Computed values

formula; space group; system; theory; remark; result
Si₂₇C₁₈O₄₅H₅₄ model of porous organosilicate glass (SiCOH) with two methyls for every three silicon atoms; -; cell size: 144 atoms, number of cells: 5; PBE0-D3(BJ) on r2SCAN+rVV10 geometries; the glass is a bond-switching model; calculated median energy gap at the Gamma point, counting tail states 7.77 eV
GeSi3; P-4m2; Co on Si's site, an ordered alloy, on the 1c site with 4 Si neighbours at a mean 2.36 Å, with the pure elements as reservoirs; rev-vdW-DF2 with HSE06 band edges; not checked against measurements; "defect formation enthalpy with the Fermi energy at midgap 1.48 eV; q minimizing the formation energy E_f(q) at EF = Eg/2 above the VBM 0.00 e"
titanium silicide TiSi; Pnma, No. 62; (201)-oriented surface, outer planes as cut: Si/Si/TiSi/Ti at depths of 0.0/0.3/0.9/1.5 Å, axes: 6.5 × 3.6 × 5.0 Å; RPBE//rev-vdW-DF2; not checked against measurements; E_surf (at mid-range chemical potentials) 1.98 J/m^2
superlattice built from repeated rutile TiO₂/SnO₂ (101) bilayers; -; layer thicknesses of 2 and 1 cation planes, stress-free P21/c structure, axes labeled as in ideal rutile; DFT (LDA); "the same calculation in PBEsol on the r2SCAN+rVV10 structure missed its lab check; the rutile cell can't hold a distortion that may lower it"; "ε∞ along a 5.82; ε∞ along b 5.88; ε∞ along c 6.81"